{"compound": "trifluoroacetylacetone (enol) adsorbed on bare Rh(111)", "system": "not dissociated, surface concentration 1.01E14 cm-2", "method": "r2SCAN+rVV10", "shortest bond from adsorbate O to surface Rh [Å]": 2.05, "shortest bond from adsorbate C to surface Rh [Å]": 2.13}